First-principles data

formula & space group & system & functional & remark & result \\
\hline
Al2GaV5 (100) & I4/mmm & 7.3 Å film & PBEsol & - & WF 4.52 eV \\
CsHPtF6 & C2 & point defect Sb_Pt, 1 in 4 & LDA & doubtful: it includes the strain energy of another functional's geometry & substitutional energy -3.46 eV \\